formula, functional, remark, log₁₀ of the forward rate constant k_f (s⁻¹) at 200 °C, log₁₀ of the forward rate constant k_f (s⁻¹) at 300 °C, log₁₀ of the forward rate constant k_f (s⁻¹) at 400 °C, "log10 k_b (s⁻¹ per site, unit coverages) at 300 °C"
bond cleavage in SiH2CH3* yielding CH3* and SiH2* on a hexagonal MoSi2(10-11) surface terminated by Si atoms, harmonic transition-state theory on RPBE//rev-vdW-DF2, "the barrier may be far too high, as the path may not begin at the reactant's lowest pose", 2.8, 4.5, 5.6, 3.2